Calculated properties

Crystal; Space group; Functional; Result; measured
MoNW; P4/nmm; hybrid DFT (HSE06); min. optical phonon freq. at Γ (imag. as negative) 107.0 cm-1; -
CNb₃; Immm; DFT (PBEsol); min. optical phonon freq. at Γ (imag. as negative) 148.2 cm-1; -
zirconium tetrafluoride; Fdd2; DFT (PBEsol); "min. optical phonon freq. at Γ (imag. as negative) 75.45 cm-1; average ε∞ 2.288; long-wavelength index of refraction (isotropic average) 1.513"; ZrF4 (phase not stated): refractive index 1.59 (monoclinic)
AuIn₂O₆Sc; P1̄; DFT (r2SCAN); "min. optical phonon freq. at Γ (imag. as negative) 101.5 cm-1; average ε∞ 5.363; long-wavelength index of refraction (isotropic average) 2.316"; -